DFT results

rev-vdW-DF2 gives CH<sub>3</sub>C(CH)OH(a) → CH<sub>3</sub>C(C)OH(a) + H(a) on the Rh(111) facet a C-H distance in the transition state (breaking bond) of 1.49 Å, a magnitude of the transition state's imaginary frequency (rigid slab) of 699 cm-1, a net Bader charge on the adsorbate in the transition state of -0.11 e and a zero-point correction to the forward barrier of -0.12 eV.

rev-vdW-DF2 gives the dissociation of adsorbed (CH<sub>3</sub>)<sub>3</sub>CNH<sub>2</sub> into adsorbed CH<sub>3</sub>C(CH<sub>2</sub>)(CH<sub>3</sub>)NH<sub>2</sub> and H on the N/Ti-terminated TiN(100) surface a C-H distance in the transition state (breaking bond) of 1.58 Å, a magnitude of the transition state's imaginary frequency (rigid slab) of 770 cm-1, a net Bader charge on the adsorbate in the transition state of -0.12 e and a zero-point correction to the forward barrier of -0.15 eV.

rev-vdW-DF2 predicts that the reaction CH3C* → CH2C* + H* on Co/Si-terminated CoSi(100) has a C-H distance in the transition state (breaking bond) of 1.68 Å, a magnitude of the transition state's imaginary frequency (rigid slab) of 660 cm-1, a net Bader charge on the adsorbate in the transition state of -1.54 e and a zero-point correction to the forward barrier of -0.11 eV.

rev-vdW-DF2 predicts that C<sub>2</sub>H<sub>5</sub>(a) → C<sub>2</sub>H<sub>4</sub>(a) + H(a) on the Ru(10-11) facet has a C-H distance in the transition state (breaking bond) of 1.52 Å, a magnitude of the transition state's imaginary frequency (rigid slab) of 904 cm-1, a net Bader charge on the adsorbate in the transition state of -0.28 e and a zero-point correction to the forward barrier of -0.14 eV.

rev-vdW-DF2 gives cyclo[CCHCHCHCHCH](ads) + O(ads) → cyclo[CCCHCHCHCH](ads) + OH(ads) on Mo(110) a C-H distance in the transition state (breaking bond) of 1.63 Å, a H-O distance in the transition state (forming bond) of 1.25 Å, a magnitude of the transition state's imaginary frequency (rigid slab) of 1506 cm-1, a net Bader charge on the adsorbate in the transition state of -2.14 e and a zero-point correction to the forward barrier of -0.14 eV.

rev-vdW-DF2 predicts that the dissociation of CH<sub>3</sub>NCH<sub>2</sub>* into CH<sub>3</sub>NCH* and H* on Si-terminated hexagonal MoSi<sub>2</sub>(10-11) has a C-H distance in the transition state (breaking bond) of 1.43 Å, a magnitude of the transition state's imaginary frequency (rigid slab) of 594 cm-1, a net Bader charge on the adsorbate in the transition state of -1.36 e and a zero-point correction to the forward barrier of -0.14 eV.

rev-vdW-DF2 gives the reaction Sc(C2H5)Cp2* → Sc(C2H4)Cp2* + H* on Al/Sc-terminated Al3Sc(111) a C-H distance in the transition state (breaking bond) of 1.70 Å, a magnitude of the transition state's imaginary frequency (rigid slab) of 735 cm-1, a net Bader charge on the adsorbate in the transition state of -0.46 e and a zero-point correction to the forward barrier of -0.16 eV.

rev-vdW-DF2 gives the CH<sub>3</sub>CN* + O* → CH<sub>2</sub>CN* + OH* step on the (111) surface of Cu a C-H distance in the transition state (breaking bond) of 1.58 Å, a H-O distance in the transition state (forming bond) of 1.11 Å, a magnitude of the transition state's imaginary frequency (rigid slab) of 240 cm-1, a net Bader charge on the adsorbate in the transition state of -1.07 e and a zero-point correction to the forward barrier of -0.13 eV.

rev-vdW-DF2 gives the elementary step CH<sub>2</sub>CH* + * → CH<sub>2</sub>C* + H* on θ-CuAl<sub>2</sub>(001) with Al termination a C-H distance in the transition state (breaking bond) of 1.71 Å, a magnitude of the transition state's imaginary frequency (rigid slab) of 864 cm-1, a net Bader charge on the adsorbate in the transition state of -2.26 e and a zero-point correction to the forward barrier of -0.17 eV.

rev-vdW-DF2 predicts that CH<sub>3</sub>CHCH<sub>2</sub>(a) → CH<sub>2</sub>CHCH<sub>2</sub>(a) + H(a) on the Ni(111) facet has a C-H distance in the transition state (breaking bond) of 1.44 Å, a magnitude of the transition state's imaginary frequency (rigid slab) of 823 cm-1, a net Bader charge on the adsorbate in the transition state of -0.21 e and a zero-point correction to the forward barrier of -0.13 eV.

rev-vdW-DF2 gives the reaction CH3CH2C(O)CHCHCHCH* + O* → CH3CHC(O)CHCHCHCH* + OH* on Ir(111) (remark: the barrier may be too low, as DFT didn't follow the whole path) a C-H distance in the transition state (breaking bond) of 1.55 Å, a H-O distance in the transition state (forming bond) of 1.13 Å, a magnitude of the transition state's imaginary frequency (rigid slab) of 611 cm-1, a net Bader charge on the adsorbate in the transition state of -1.21 e and a zero-point correction to the forward barrier of -0.16 eV.

rev-vdW-DF2 gives the reaction C2H5* → C2H4* + H* on Mo/N-terminated β-Mo2N(001) a C-H distance in the transition state (breaking bond) of 1.57 Å, a magnitude of the transition state's imaginary frequency (rigid slab) of 926 cm-1, a net Bader charge on the adsorbate in the transition state of -0.56 e and a zero-point correction to the forward barrier of -0.14 eV.

rev-vdW-DF2 predicts that Cp(ads) → cyclo[CCHCHCHCH](ads) + H(ads) on CoAl(110) (Al/Co termination) has a C-H distance in the transition state (breaking bond) of 1.69 Å, a magnitude of the transition state's imaginary frequency (rigid slab) of 734 cm-1, a net Bader charge on the adsorbate in the transition state of -0.95 e and a zero-point correction to the forward barrier of -0.15 eV.

rev-vdW-DF2 gives CH<sub>3</sub>CHC(a) → CH<sub>2</sub>CHC(a) + H(a) on the Co(0001) facet a C-H distance in the transition state (breaking bond) of 1.57 Å, a magnitude of the transition state's imaginary frequency (rigid slab) of 969 cm-1, a net Bader charge on the adsorbate in the transition state of -0.69 e and a zero-point correction to the forward barrier of -0.17 eV.

rev-vdW-DF2 predicts that *CH<sub>2</sub>OH → *CHOH + *H on Al<sub>3</sub>Ta(110) (Al-terminated) has a C-H distance in the transition state (breaking bond) of 1.68 Å, a magnitude of the transition state's imaginary frequency (rigid slab) of 832 cm-1, a net Bader charge on the adsorbate in the transition state of -1.67 e and a zero-point correction to the forward barrier of -0.18 eV.

rev-vdW-DF2 gives the CH<sub>2</sub>C(CH<sub>2</sub>)C(CH<sub>2</sub>)CH<sub>2</sub>* → CH<sub>2</sub>C(CH)C(CH<sub>2</sub>)CH<sub>2</sub>* + H* step on ruthenium/silicon-terminated CsCl-type RuSi(110) a C-H distance in the transition state (breaking bond) of 1.70 Å, a magnitude of the transition state's imaginary frequency (rigid slab) of 793 cm-1, a net Bader charge on the adsorbate in the transition state of -1.49 e and a zero-point correction to the forward barrier of -0.11 eV.

rev-vdW-DF2 predicts that *CH<sub>3</sub>CH(CH<sub>3</sub>)CH<sub>3</sub> → *CH<sub>3</sub>CH(CH<sub>2</sub>)CH<sub>3</sub> + *H on RuAl(100) (Al-terminated) has a C-H distance in the transition state (breaking bond) of 1.53 Å, a magnitude of the transition state's imaginary frequency (rigid slab) of 1342 cm-1, a net Bader charge on the adsorbate in the transition state of -0.67 e and a zero-point correction to the forward barrier of -0.17 eV.

rev-vdW-DF2 gives the reaction HCHO* → HCO* + H* on Si-terminated C49-TiSi2(021) (axes a < c < b) a C-H distance in the transition state (breaking bond) of 1.59 Å, a magnitude of the transition state's imaginary frequency (rigid slab) of 1005 cm-1, a net Bader charge on the adsorbate in the transition state of -1.44 e and a zero-point correction to the forward barrier of -0.17 eV.

rev-vdW-DF2 gives the reaction CH2C* → CHC* + H* on Si/Ti-terminated Ti5Si3(0001) (remark: the program warned about an electronic state) a C-H distance in the transition state (breaking bond) of 1.45 Å, a magnitude of the transition state's imaginary frequency (rigid slab) of 643 cm-1, a net Bader charge on the adsorbate in the transition state of -2.00 e and a zero-point correction to the forward barrier of -0.09 eV.

rev-vdW-DF2 predicts that the reaction Ti(N(CH3)2)3(Cp)* → Ti(CH3NCH2)(N(CH3)2)2(Cp)* + H* on Si-terminated TiSi(210) (axes b < c < a) has a C-H distance in the transition state (breaking bond) of 1.72 Å, a magnitude of the transition state's imaginary frequency (rigid slab) of 616 cm-1, a net Bader charge on the adsorbate in the transition state of -0.43 e and a zero-point correction to the forward barrier of -0.12 eV.

rev-vdW-DF2 gives the elementary step CH<sub>3</sub>CH<sub>2</sub>CH<sub>3</sub>* → CH<sub>3</sub>CH<sub>2</sub>CH<sub>2</sub>* + H* on the Si-terminated (011) surface of IrSi (axes b < a < c) a C-H distance in the transition state (breaking bond) of 1.45 Å, a magnitude of the transition state's imaginary frequency (rigid slab) of 1203 cm-1, a net Bader charge on the adsorbate in the transition state of -0.27 e and a zero-point correction to the forward barrier of -0.13 eV.

rev-vdW-DF2 gives the reaction CH3C(CH2)CH2* + O* → CH3C(CH)CH2* + OH* on W(110) a C-H distance in the transition state (breaking bond) of 1.57 Å, a H-O distance in the transition state (forming bond) of 1.22 Å, a magnitude of the transition state's imaginary frequency (rigid slab) of 1399 cm-1, a net Bader charge on the adsorbate in the transition state of -1.91 e and a zero-point correction to the forward barrier of -0.13 eV.

rev-vdW-DF2 predicts that the decomposition of CH<sub>2</sub>CC* to CHCC* and H* on the Sc/Si-terminated (010) surface of ScSi indexed with c < a < b has a C-H distance in the transition state (breaking bond) of 1.73 Å, a magnitude of the transition state's imaginary frequency (rigid slab) of 831 cm-1, a net Bader charge on the adsorbate in the transition state of -2.22 e and a zero-point correction to the forward barrier of -0.18 eV.

rev-vdW-DF2 predicts that C<sub>2</sub>H<sub>5</sub>* -> CH<sub>3</sub>CH* + H* on RhSi(011) with the MnP structure, Si-terminated, in the b < a < c setting has a C-H distance in the transition state (breaking bond) of 1.67 Å, a magnitude of the transition state's imaginary frequency (rigid slab) of 761 cm-1, a net Bader charge on the adsorbate in the transition state of -0.67 e and a zero-point correction to the forward barrier of -0.15 eV.